{"compound": "Cs2ScCl5", "space_group": "P4/mmm", "method": "r²SCAN", "lowest optical phonon frequency at Γ (imaginary shown as negative) [cm⁻¹]": 41.78, "relative permittivity εr (electronic contribution, averaged over directions)": 2.547, "static refractive index n(0) averaged over directions": 1.596, "signed birefringence (nε − nω)": 0.048}
{"compound": "BaPdZn2Si", "space_group": "I4mm", "system": "under +1.5% shear between [110] and [001]", "method": "PBEsol", "lowest optical phonon frequency at Γ (imaginary shown as negative) [cm⁻¹]": 76.68}
{"compound": "SnGe5", "space_group": "P3m1", "method": "GFN1-xTB (tight binding)", "lowest optical phonon frequency at Γ (imaginary shown as negative) [cm⁻¹]": 36.77}
{"compound": "NaAg3HfS4", "space_group": "P-43m", "method": "MACE-MPA-0 (machine-learned potential)", "lowest optical phonon frequency at Γ (imaginary shown as negative) [cm⁻¹]": 36.81}
{"compound": "Nb3W2V", "space_group": "P4/mmm", "method": "vdW-DF3-opt1", "lowest optical phonon frequency at Γ (imaginary shown as negative) [cm⁻¹]": 66.71}
{"compound": "MnFeGa2", "space_group": "Fm-3m", "method": "PBEsol", "lowest optical phonon frequency at Γ (imaginary shown as negative) [cm⁻¹]": 187.4}
{"compound": "Mg4Sn3GeAs8", "space_group": "P1", "method": "PET-OMAD-S (machine-learned potential)", "lowest optical phonon frequency at Γ (imaginary shown as negative) [cm⁻¹]": 42.63}
{"compound": "Mg3Cd2HgS6", "space_group": "P3m1", "method": "PET-MAD-S 1.6 (machine-learned potential)", "lowest optical phonon frequency at Γ (imaginary shown as negative) [cm⁻¹]": 25.12, "lattice thermal conductivity at 300 K, averaged over x, y and z [W/m·K]": 5.021, "lattice thermal conductivity perpendicular to the c axis at 300 K [W/m·K]": 6.807, "lattice thermal conductivity κL along c at 300 K [W/m·K]": 1.451, "mean κ_lat of the monoisotopic crystal at T = 300 K [W/m·K]": 5.217}